With PET-OMat-S+D3(BJ) (machine-learned potential), we obtain for ordered Hf<sub>0.5</sub>Zr<sub>0.5</sub>S<sub>1.5</sub>Se<sub>0.5</sub> (Cm, no. 8) (remark: without LO-TO splitting) a maximum zone-center phonon frequency (no LO-TO splitting) of 318 cm-1. With DFT (LDA), we obtain for a (001)-oriented surface of SnAuCu (I4/mmm, no. 139) (13.0 Å thick film) (remark: doubtful: it includes the strain energy of another functional's geometry) a γ<sub>surf</sub> of 0.9 J/m².